(0001)-oriented wurtzite-phase ZnO, surface-hydroxylated to 5.6 bridging OH groups/nm², Ta atom (in Cl4Ta; bonded to 4 Cl, and to 2 O of the surface) of reacted TaCl5 (split into Cl4Ta (on O and Zn) and Cl (on Zn)), θ = 0.92 nm⁻²
functional: r²SCAN+rVV10
remark: the slab has an unscreened polarization field; other products may be lower
shortest bond length Ta-Cl: 2.31 Å
longest bond length Ta-Cl: 2.68 Å
shortest bond length Ta-O (to the surface): 1.81 Å
longest bond length Ta-O (to the surface): 2.04 Å
height above the adsorbate-free surface's top heavy atom: 1.9 Å